| formula | space group | case | theory | remark | result |
|---|---|---|---|---|---|
| TiSn2S2Se4 | P3m1, trigonal | ε_[11-20] = -1%, uniaxial | CHGNet 0.3.0+D3(BJ) (machine-learned potential) | - | energy difference ΔE with respect to the unstrained lattice 0.288 meV/atom; σ (uniaxial, tension positive) -0.386 GPa |
| Al4HfZrC5 | R3m | -1.2% biaxial strain in the (0001) plane | PET-OMat-S (machine-learned potential) | - | energy difference ΔE with respect to the unstrained lattice 5.001 meV/atom; direction-averaged in-plane stress σip (positive for tension) -5.691 GPa |
| TaIrS4 | Pmn21 | +0.8% biaxial strain in the (001) plane | PBE+D3(BJ) | - | energy difference ΔE with respect to the unstrained lattice 1.514 meV/atom; direction-averaged in-plane stress σip (positive for tension) 1.710 GPa |
| GdPd3 intermetallic | Pm-3m, cubic | biaxially strained by +1.6% in the (110) plane, cell otherwise fixed | MACE-MPA-0 (machine-learned potential) | - | energy difference ΔE with respect to the unstrained lattice 7.741 meV/atom; direction-averaged in-plane stress σip (positive for tension) 4.143 GPa |
| tantalum tin selenide TaSnSe4 | - | 2D slab, in-plane strain: +2.4%, biaxial | PET-OMat-S (machine-learned potential) | - | energy difference ΔE with respect to the unstrained lattice 8.583 meV/atom; average in-plane stress (tensile positive) 1.282 N/m |
| tantalum oxide Ta2O5 | Pmm2, orthorhombic | +3.6% biaxial strain parallel to (001) | PET-OMat-S+D3(BJ) (machine-learned potential) | - | energy difference ΔE with respect to the unstrained lattice 39.31 meV/atom; direction-averaged in-plane stress σip (positive for tension) 13.65 GPa |
| hafnium selenide HfSe2 | P2_1/c, monoclinic | -2% biaxial strain parallel to (100) | DFT (PBE) | - | energy difference ΔE with respect to the unstrained lattice 8.633 meV/atom; direction-averaged in-plane stress σip (positive for tension) -2.950 GPa |
| NiAgAl3 intermetallic | P3m1, trigonal | +1.2% biaxial strain parallel to (0001) | PET-OMAD-S (machine-learned potential) | - | energy difference ΔE with respect to the unstrained lattice 3.144 meV/atom; direction-averaged in-plane stress σip (positive for tension) 2.677 GPa |
| β-SiC | - | -2% biaxial strain parallel to (001) | DFT (PBEsol) | - | energy difference ΔE with respect to the unstrained lattice 11.66 meV/atom; direction-averaged in-plane stress σip (positive for tension) -9.215 GPa |
| lead zirconium titanium oxide Pb2ZrTiO6 | I4mm, tetragonal | biaxially strained by -2.4% in the (001) plane, cell otherwise fixed | DFT (PBEsol) | - | energy difference ΔE with respect to the unstrained lattice 18.27 meV/atom; direction-averaged in-plane stress σip (positive for tension) -9.743 GPa |
| niobium tungsten molybdenum silicide NbW2MoSi8 | Cmmm, orthorhombic | -1.5% biaxial strain parallel to (100) | PET-OMat-S (machine-learned potential) | - | energy difference ΔE with respect to the unstrained lattice 10.30 meV/atom; direction-averaged in-plane stress σip (positive for tension) -8.272 GPa |
| tin silicide SnSi7 | P-43m, cubic | biaxially strained by +1% in the (001) plane, cell otherwise fixed | DFT (PBE) | - | energy difference ΔE with respect to the unstrained lattice 2.479 meV/atom; direction-averaged in-plane stress σip (positive for tension) 1.772 GPa |
| Fe | I4/mmm, tetragonal | ε_[100] = +1.6%, uniaxial | SevenNet-0 (machine-learned potential) | doubtful | energy difference ΔE with respect to the unstrained lattice 0.433 meV/atom; σ (uniaxial, tension positive) 0.674 GPa |
| hafnium zirconium oxide HfZr3O8 | P-4m2, tetragonal | -2.4% biaxial strain parallel to (001) | SevenNet-0 (machine-learned potential) | - | energy difference ΔE with respect to the unstrained lattice 21.37 meV/atom; direction-averaged in-plane stress σip (positive for tension) -12.44 GPa |
| TiTaNbN3 | Pmm2 | +2% uniaxial strain along [001] | PET-MAD-S 1.6 (machine-learned potential) | - | energy difference ΔE with respect to the unstrained lattice 6.423 meV/atom; σ (uniaxial, tension positive) 9.781 GPa |
| WMo4 | Fmmm | +2% biaxial strain in the (001) plane | EAM (force field) | - | energy difference ΔE with respect to the unstrained lattice 17.32 meV/atom; direction-averaged in-plane stress σip (positive for tension) 8.510 GPa |